When the H-transfer step from adsorbed CHC to the Rh(211) surface, CHC* → C2* + H* is calculated with optB88-vdW//rev-vdW-DF2 (remark: the same calculation in rev-vdW-DF2 missed its lab check), the energy barrier for the surface reaction from the adsorbed initial state is 1.11 eV.

When BC_ad → B_ad + Cad on ruthenium (10-15) is calculated with optB88-vdW//rev-vdW-DF2 (remark: the same calculation in rev-vdW-DF2 missed its lab check), the energy barrier for the surface reaction from the adsorbed initial state is 1.11 eV.

When CH(ads) → C(ads) + H(ads) on Mo(110) is calculated with r2SCAN+rVV10//rev-vdW-DF2 (remark: the same calculation in rev-vdW-DF2 missed its lab check), the energy barrier for the surface reaction from the adsorbed initial state is 1.18 eV.

We ran r2SCAN+rVV10//rev-vdW-DF2 on the H-transfer step from adsorbed C2H6 to the Ir(211) surface, C2H6* → C2H5* + H* (remark: the same calculation in rev-vdW-DF2 missed its lab check) and found that its energy barrier for the surface reaction from the adsorbed initial state is 0.23 eV and its transition-state energy referenced to the vapor-phase reactant is -0.34 eV.

We ran optB88-vdW//rev-vdW-DF2 on dissociation of adsorbed CH3OH into CH3O* and H* on Si-terminated C54 TiSi2(111) (remark: the same calculation in rev-vdW-DF2 missed its lab check) and found that its energy barrier for the surface reaction from the adsorbed initial state is 0.44 eV and its transition-state energy referenced to the vapor-phase reactant is -0.06 eV.

We ran optB88-vdW//rev-vdW-DF2 on *AlClI2 → *AlClI + *I on the Al/Ir-terminated IrAl(110) facet (remark: the same calculation in rev-vdW-DF2 missed its lab check) and found that its energy barrier for the surface reaction from the adsorbed initial state is 0.05 eV and its transition-state energy referenced to the vapor-phase reactant is -3.08 eV.

We ran r2SCAN+rVV10//rev-vdW-DF2 on the reaction Ni(iPr-amd)* → Ni* + iPr-amd* on Ni-terminated δ-Ni2Si(100) (axes b < a < c) (iPr-amd: N,N'-diisopropylacetamidinate) (remark: the same calculation in rev-vdW-DF2 missed its lab check) and found that its energy barrier for the surface reaction from the adsorbed initial state is 0.58 eV.